Crystal; Space group; Case; Functional; Remark; Result
ordered W0.5Mo0.5Te2; No. 187; -; PBE+D3(BJ); -; volume per atom 24.2 Å3/atom
TiSnSi2O8; No. 143; external pressure of 4 GPa; DFT (PBEsol); -; average electron effective mass 1.75 mₑ
K4OI2; I4/mmm; +2% biaxial strain in the (100) plane; DFT (PBE); -; "E_strain 2.336 meV atom⁻¹; mean in-plane stress σ∥ (positive = tensile) 0.532 GPa"
CoCuIn; No. 156; -; DFT (PBE); -; total magnetic moment per atom 0.40 μ_B/atom
Li2MgSi2O6; No. 148; -; DFT (PBE); -; average electron effective mass 0.45 mₑ
AlB3N4; Imm2; at 3 GPa; PBE+D3(BJ); -; volume per atom 9.2 Å3/atom
ordered BaZr0.5Ti0.5O3; No. 225; +1% (001) biaxial strain; DFT-LDA; -; "directionally averaged hole effective mass (harmonic mean) 1.138 mₑ; E_strain 3.126 meV atom⁻¹; mean in-plane stress σ∥ (positive = tensile) 3.701 GPa"
BiP3Se2Te4; No. 44; -; MACE-MPA-0 (machine-learned potential); without LO-TO splitting; maximum zone-center phonon frequency (no LO-TO splitting) 220 cm^-1
Hf3Co4Ni2Si6; No. 22; -0.5% (001) biaxial strain; DFT (PBEsol); -; "density of electronic states g(E) within roughly 0.4 eV on either side of the Fermi level 0.627 states/eV per atom; E_strain 0.826 meV atom⁻¹; mean in-plane stress σ∥ (positive = tensile) -1.980 GPa"
SrNb2C2; P2/m; -; r2SCAN meta-GGA; -; volume per atom 17.6 Å3/atom
K3FeF6; No. 225; -; PBE+U; -; largest atomic spin magnetic moment 4.420 μB
germanium monoselenide; -; 2D form, both in-plane lattice constants changed by +2%; DFT-LDA; without LO-TO splitting; maximum zone-center phonon frequency (no LO-TO splitting) 242 cm^-1